First-principles data

* TaNbO5 (space group P2/m), uniaxially strained by -2.25% along [010]: GGA-PBEsol energy relative to the unstrained structure 4.129 meV atom⁻¹, uniaxial stress (tension positive) -2.931 GPa
* Sr2HfRuO6 (space group C2/m), +1% biaxial strain in the (100) plane: GGA-PBE net magnetization 0.20 Bohr magnetons per atom